| crystal | case | theory | remark | shortest Mo–Mo bond length [Å] | maximum Mo–Mo bond length [Å] | surface–adsorbate Mo–F bond length [Å] |
|---|---|---|---|---|---|---|
| pristine molybdenum (110) substrate | surface Mo atom (bonded to 10 Mo, and to F of the adsorbate; level with the adsorbate-free surface's top heavy atom; one of 7 alike) beside the adsorbed product of the step WF4* → WF3* + F* (earlier: WF6 dissociates at its bond to F, then the fragment gives F to the face), θ = 0.89 nm⁻² | r²SCAN+rVV10 | the product may have lower forms | 2.64 | 3.17 | 2.32 |